r2SCAN+rVV10 gives a Cl atom (bonded to Ta) of intact adsorbed TaCl5 on bare RuAl(110) (coverage 1.00 per nm²) (remark: at best metastable, as a reacted form is lower) a Cl–Ta bond length of 2.37 angstrom and a perpendicular height above the outermost heavy atom of the adsorbate-free substrate of 4.7 angstrom.